Simulation summary

tricobalt carbide(010) surface (Pnma), outermost layer Co, subsurface CoC by r²SCAN → half the trace of the surface stress tensor (tensile positive) 1.2 N/m
2H-silver ferrite(11-20) surface (P63/mmc), outermost layer a half-occupied layer of AgFeO2, subsurface AgFeO2 by r2SCAN+U → half the trace of the surface stress tensor (tensile positive) 0.5 N/m
Ge(SeO3)2 (P21/c), Cl substituting for O, 4e site (0.29, 0.71, 0.59) by r2SCAN with HSE06 band edges → zero-phonon line (ZPL) for electron capture at q = +1 3.02 eV, lattice reorganization energy λ (e⁻ capture, initial q = +1) 1.61 eV, mean phonon energy E_ph for capture of an electron by the +1 charge state 49 meV, lower-bound estimate of the Huang–Rhys parameter S for electron trapping in charge state +1 32.9, classical barrier for nonradiative electron capture in the +1 charge state 0.31 eV, peak emission energy E_em for electron capture at charge +1 (if radiative) 1.41 eV
Sr8Cu3In4N5(011) surface (Immm), outermost layer Sr, subsurface In by r²SCAN → work function φ 2.94 eV
diamond cubic Si (Fd-3m), Ga on Si's site next to interstitial Li by HSE (remark: shallow levels aren't counted) → most favorable charge state for all E_F from VBM to CBM 0 e
ErPtSb (F-43m), (100) surface, ending in ErSb over Pt, from the bulk band edges by r²SCAN (remark: 4f levels left out) → valence band maximum below the vacuum level 3.48 eV
BaTi2F10 (C2/c), Ta substituting for Ti, in the growth environment that most promotes this defect by r2SCAN with HSE06 band edges (remark: further charges may be stable; Its formation energy is below zero at every Fermi level, so either the crystal takes up this defect in bulk, or a competing phase that would limit it isn't listed) → formation energy ΔE_f with the Fermi level at the center of the bandgap -1.98 eV
inverse spinel zinc orthostannate(110) surface (Imma), outermost layer a half-occupied layer of Zn, subsurface ZnSnO4, from the bulk band edges by r²SCAN → conduction band minimum below the vacuum level 4.54 eV; vs experiment: Zn2SnO4 (Fd-3m): electron affinity = 4.1 eV
CuInSeS (Cc), F substituting for S by HSE → (+/0) CTL above the VBM 0.99 eV, (+/0) CTL below the CBM 0.01 eV
Cu2CdSiSeS3 (Cm), F on S's site, site 4b at 0.36 0.28 0.23 by r2SCAN with HSE06 band edges (remark: further charges may be stable) → (+/−) CTL above the VBM 1.84 eV, (+/−) CTL below the CBM 0.25 eV
Ni2Sc2O7 (Fd-3m) by r2SCAN+U → volume 9.6 A^3/atom
CuAu-ordered Ga2SbAs (P-4m2), Ga vacancy by r2SCAN+rVV10 with HSE06 band edges (remark: further charges may be stable) → N_unpaired (q = +1) 0.00, N_unpaired (q = -1) 0.00, N_unpaired (q = -2) 1
RbDyO2 (R-3m), Rb on Dy's site by r2SCAN with HSE06 band edges (remark: further charges may be stable) → emission bandwidth at room temperature for electron capture by a center of charge -1 0.58 eV
C2H2AgClN2S2(001) surface (P212121), outermost layer S, subsurface Ag, from the bulk band edges by HSE → conduction band minimum below the vacuum level 3.02 eV
MgHfMoO6 (P42nm), O vacancy, site 4c at 0.21 0.21 0.17 by HSE (remark: further charges may be stable) → (2+/+) CTL above the VBM 2.47 eV, (2+/+) CTL below the CBM 0.61 eV
zinc-blende gallium arsenide, Sn-Zn pair (Sn(Ga)–Zn(Ga)) by HSE (remark: shallow levels aren't counted) → most favorable charge state for all E_F from VBM to CBM 0 e
LaPtIn (P-62m), neutral Pt vacancy, under Pt-rich growth conditions, 1a site at x = 0, y = 0, z = 0 by r²SCAN → defect formation energy without geometry optimisation 2.56 eV, change in net magnetic moment 0.0 Bohr magnetons
Ga2Ge2O7(110) surface (C2/m), outermost layer 2 O, subsurface Ga, from the bulk band edges by HSE → conduction band minimum below the vacuum level 4.97 eV
fct iron platinum, Rh in dilute solid solution by r²SCAN (remark: it replaces Pt; with a chemical potential of -0.61 eV for the replaced atom) → heat of solution with respect to the pure elemental solute -0.21 eV
HoCuS2 (Pnma), (101) surface, ending in S over Cu, from the bulk band edges by r²SCAN (remark: 4f levels left out) → valence band maximum below the vacuum level 5.52 eV
MgPdPt2O6 (Cmmm), F on O's site, site 4j at 0 0.15 0.5, in equilibrium with the phases into which the crystal would decompose by r2SCAN with HSE06 band edges (remark: further charges may be stable) → ΔE_f(q = +1) with the Fermi energy at the VBM 0.86 eV, ΔE_f(q = 0) with the Fermi energy at the VBM 2.23 eV
CdZn4Te4Se (Imm2), Se vacancy by r2SCAN+rVV10 with HSE06 band edges → N_unpaired (q = +2) 0.00, N_unpaired (q = 0) 0.00, N_unpaired (q = -1) 1, N_unpaired (q = -2) 0.00
Hf4ZrC4(001) surface (I4/m), outermost layer Hf4ZrC4, subsurface Hf4ZrC4 by r²SCAN → outward relaxation of surface C atoms relative to the slab center 0.01 Å, outward relaxation of surface Hf atoms relative to the slab center -0.09 Å, outward relaxation of surface Zr atoms relative to the slab center 0.03 Å
Ba2Sb2O2Se3(001) surface (C2/m), outermost layer a half-occupied layer of Se, subsurface Sb, Se and O, from the bulk band edges by HSE → valence band maximum below the vacuum level 5.23 eV